Calculated properties

Calculations on a wurtzite AlN(0001) capacitor with short-circuited Al(111) electrodes (8 cation planes thick, fcc Al strained to fit the film, abrupt single-domain model, polarized from bottom to top, with one N moved from the film's outermost layer into the electrode at the top interface, one per 58 Å², neutral cell) with RPBE on r2SCAN+rVV10 geometries (remark: not checked against measurements; an electrode reconstructed) yield an energy change on moving that nitrogen atom into the electrode of 3.37 eV.
With PBEsol with a finer k-mesh on r2SCAN+rVV10 geometries, we obtain for a shorted capacitor of wurtzite AlN (0001) between Mo(110) electrodes (8 cation planes thick, bcc Mo strained to fit the film, abrupt single-domain model, polarized from bottom to top, with one N moved from the film's outermost layer into the electrode at the top interface, one per 42 Å², neutral cell) (remark: not checked against measurements) an energy change on moving that nitrogen atom into the electrode of 2.26 eV.
Calculations on a shorted capacitor of wurtzite AlN (0001) between MoSi2(110) electrodes (8 cation planes thick, tetragonal MoSi2 strained to fit the film, abrupt single-domain model, polarized from bottom to top, with one N moved from the film's outermost layer into the electrode at the bottom interface, one per 75 Å², neutral cell) with r2SCAN+rVV10 (remark: not checked against measurements; an electrode reconstructed) yield an energy change on moving that nitrogen atom into the electrode of 3.60 eV, a defect-induced Bader electron gain of the bottom electrode's own atoms of 0.04, a Bader electron transfer ΔN (defect → top-electrode atoms) of 0.05, a Bader charge of the moved N of -1.81 e and a depth of the moved N past the electrode's first metal plane of 0.66 Å.